Simulation summary

Ti2S3Te (P3m1), at 2 GPa | HSE12s | theoretical band gap: 0.00 eV